Calculations on CaCoGa4Ni2 [R-3m, No. 166] with r²SCAN yield a nearest neighbours (Ni–Ga) of 2.44 Å, a nearest neighbours (Co–Ga) of 2.46 Å and a nearest neighbours (Ca–Ga) of 3.06 Å.

Calculations on CeNa2PmS4 [P2/m, No. 10] with r2SCAN shifted to the HSE06 gap yield a refractive index at 589 nm (perpendicular to the bc plane) of 2.05, a refractive index at 589 nm (along b) of 2.17 and a refractive index at 589 nm (along c) of 2.17.

Calculations on Sc2SiZn16 [R3m, No. 160] with r²SCAN yield a field gradient Vzz (Si) of -5.10 ×10²¹ V/m² and a field gradient's asymmetry (Si) of 0.00.

Calculations on CaGa6Mg2 [Immm, No. 71] with r²SCAN yield a formation energy of -0.29 eV/atom.